1. amorphous InGaZnO4 of low density (5.53 g/cm³), O vacancy (charge +1; the missing O was bonded to 2 In and 2 Zn; nearest metals In at 1.9 Å, In at 2.2 Å, Zn at 2.4 Å, Zn at 3.1 Å and Zn at 3.6 Å): r2SCAN (remark: not checked against measurements; a learned potential made the glass; this form is never the stable one in HSE06) standard deviation of the full EPR spectrum due to In, Ga and H hyperfine splittings 290.3 mT, standard deviation of the full EPR spectrum due to In, Ga and H hyperfine splittings excluding the largest-contributing nucleus 113.8 mT, spin-density participation ratio normalised to a cell of about 170 atoms 0.065